crystal  case  method  remark  reaction energy to the separated products [eV]  energy of reaction to the adsorbed products, desorption energy not included [eV]  reaction energy of the product desorption step [eV]
Cu(100) with 1.0 H per nm² on its terrace  etch step *Cu + *H → CuH(g) (the Cu is an adatom, and takes H from the terrace), 1.01 nm² cell  r2SCAN+rVV10  not checked against measurements  3.17  0.14  3.03